First-principles data

1. BaSe2S [P-421m], (100) surface, 14.1 Å film: PBEsol VBM depth below vacuum 5.04 eV